When La$_2$Rh$_3$Cd (R$\bar{3}$m) (lattice fixed to that of La$_2$Rh$_3$Zn) is calculated with r2SCAN, the K$_0$ is 148 GPa.

When Rb$_3$NiH$_6$ (Fm$\bar{3}$m) is calculated with PBEsol, the K$_0$ is 21 GPa.

We ran PBEsol on inverse Heusler Fe$_2$CoGe and found that its K$_0$ is 226 GPa.

We ran SevenNet-l3i5 (machine-learned potential) on Hf$_2$MnCdC (P4/mmm) and found that its K$_0$ is 126 GPa.

When Cd$_2$MgS$_3$ (Cc) is calculated with PBEsol, the K$_0$ is 60 GPa.

When Ir$_3$Co$_4$ (Immm) is calculated with SevenNet-0 (machine-learned potential), the K$_0$ is 264 GPa.

When Rb$_2$Cd$_2$PBi (P4mm) is calculated with r2SCAN, the K$_0$ is 24 GPa.

We ran PET-OMat-S+D3(BJ) (machine-learned potential) on Tl$_2$TeS$_4$ (C2/m) and found that its K$_0$ is 19 GPa.

When NaMgAsO4 (I-4) is calculated with SevenNet-0 (machine-learned potential), the K$_0$ is 42 GPa.

When Au$_5$Pd$_2$Zn (I4/mmm) is calculated with MACE-MPA-0 (machine-learned potential), the K$_0$ is 134 GPa.

When HfTiMo2O10 (P-1) is calculated with PBEsol, the K$_0$ is 36 GPa.

When TaCu$_3$Al (Cmcm) is calculated with MACE-MPA-0 (machine-learned potential) (remark: doubtful: it relaxed to a cell whose proportions differ from the given one's by over 8%), the K$_0$ is 148 GPa.